Simulation summary

LaAu3F12 (space group R-3c)
functional: DFT-r2SCAN
electron effective mass: 8.90 mₑ

Gd7Rh3 (space group #186)
functional: DFT-r2SCAN
Gd 5d orbital occupancy per atom: 2.1
mean energy of the filled gadolinium 5d states measured from the Fermi level: -1.76 eV
Gd 4f orbital occupancy per atom: 7.0
mean energy of the filled gadolinium 4f states measured from the Fermi level: -5.39 eV
Rh 4d orbital occupancy per atom: 8.4
mean energy of the filled rhodium 4d states measured from the Fermi level: -2.57 eV

SrSbAs (space group Pm)
functional: r2SCAN+rVV10
solar energy absorption of an opaque layer: 58 %
visible transmittance T_vis at a film thickness of 10 nm: 33 %
width of the hyperbolic region: 0.00 eV
mean imaginary dielectric constant ε₂ due to interband transitions at wavelengths of 800 to 2500 nm: 8.4

FeCo2Ni (space group P4/mmm)
functional: DFT-r2SCAN
local magnetic moment on Fe: 2.98 μ_B
local magnetic moment on Co: 1.91 μ_B
local magnetic moment on Ni: 0.71 μ_B

C2H8BrN (space group #15)
functional: r2SCAN+rVV10
E_hull: 85 meV per atom
cohesive energy of the solid: 3.69 eV/atom
density ρ: 1.73 g cm⁻³

MgPd4PtSb (space group #123)
functional: DFT-r2SCAN
modulus of the palladium nuclear quadrupole coupling e²Qq/h: 67.6 MHz
position of the highest-frequency peak in the palladium NQR spectrum: 19.6 MHz
principal EFG component Vzz at the Sb site: -3.26 ×10²¹ V/m²
antimony electric field gradient (EFG) asymmetry parameter: 0.00
modulus of the antimony nuclear quadrupole coupling e²Qq/h: 42.9 MHz
position of the highest-frequency peak in the antimony NQR spectrum: 12.9 MHz

SrCu(TeO3)2 (space group C2/c)
functional: r2SCAN+U
formation energy: -1.60 eV/atom

NaTlPb2Br6 (space group #146)
functional: r2SCAN shifted to the HSE06 gap + SOC
static index of refraction (electronic only): 2.15
ion-clamped dielectric constant: 4.64
RI at 589 nm: 2.34
birefringence in the long-wavelength limit: 0.022
589 nm birefringence: 0.027
direct absorption onset at α = 1 μm⁻¹: 2.40 eV

Ti6ZnAl (space group P4/mmm)
functional: DFT-r2SCAN
reflectance dip wavelength: 450 nm
reflectance at the local minimum of the reflection spectrum: 51 %

HfTi4Ta3N8 (space group #166)
functional: DFT-r2SCAN
modulus of the tantalum nuclear quadrupole coupling e²Qq/h: 177 MHz
position of the highest-frequency peak in the tantalum NQR spectrum: 37.5 MHz

CaLaCuTeSe2 (space group #63)
functional: r2SCAN+rVV10
cell volume per atom: 27.3 Å³ per atom

CsLu2Cu3Se5 (space group Cmcm)
functional: DFT-r2SCAN
energy offset between the first and second valence bands: 0.03 eV